Calculated properties

We ran r²SCAN+rVV10 on the reaction AlMe2(OiPr) → AlMe2* + OiPr* (AlMe2(OiPr) = isopropoxodimethylaluminium) on bare TiN(100) (1.16 nm² cell) and found that its net Bader charge of the reacting Ti atom at the TS is 1.85 e, its net Bader charge of the reacting N atom at the TS is -2.21 e, its net Bader charge of the reacting Al atom at the TS is 2.30 e and its net Bader charge of the reacting O atom at the TS is -1.21 e.